DFT results

According to PBEsol, beryllium hopping between interstitial positions in rhombohedral LaAlO3 (path: the lowest for long-range travel, charge +2) (remark: rough, as the host's stress is far from linear; a rival form or path lies close; not checked against measurements) has a lowest eigenvalue of the saddle-point elastic dipole tensor relative to the orientation-averaged ground state (positive for lattice expansion) of -12.4 eV, an intermediate principal value of the saddle-point elastic dipole tensor relative to the orientation-averaged ground state (positive = expansive) of -3.2 eV and a largest eigenvalue of ΔP_ij = P_ij(saddle) − ⟨P_ij(ground state)⟩ averaged over orientations (positive for lattice expansion) of 19.9 eV.